NaMnP2O7 [P-1, triclinic] was studied in DFT-r2SCAN, where its magnetic moment equals 0.36 μB per atom.
As4P3Cl3 [Pc, monoclinic] (biaxially strained by +1.5% in the (001) plane) was studied in PBE+D3, where its orientationally averaged effective hole mass (harmonic average) equals 1.402 m0.
Pt3GeO4 [Cm, monoclinic] was studied in rev-vdW-DF2 (remark: doubtful: the gap is so narrow that the bands may be crossed or inverted), where its calculated E_g equals 0.14 eV.
Within DFT (LDA), ordered SnS1.5Se0.5 [P21/m, monoclinic] (remark: doubtful: it includes the strain energy of another functional's geometry) is found to have a total energy with respect to the P2/m-ordered phase of -1.050 meV/atom.
Fe2Co3Ni3 [Pmmm, orthorhombic] (-1.2% [100] uniaxial strain) was studied in DFT-PBE, where its magnetic moment equals 1.49 μB per atom.
A two-dimensional crystal of InS (biaxial strain ε_∥ = +0.8%) was studied in DFT-HSE06, where its calculated min. direct gap equals 2.865 eV.
Within DFT-PBEsol, ordered Cd0.75Zn0.25S [Pm, monoclinic] is found to have a unit-cell edge length a of 7.010 Å, a lattice constant b of 4.022 Å, a unit cell dimension c of 13.41 Å, a theoretical density of 4.729 g/cm3, an average distance from each atom to its closest neighbor of 2.434 Å and a lattice angle β of the conventional cell of 99.68 deg.
Mg2CdZn5O8 [R3m, rhombohedral] (biaxially strained by +1.5% in the (0001) plane) was studied in SevenNet-0 (machine-learned potential), where its V/N equals 13.1 Å^3/atom.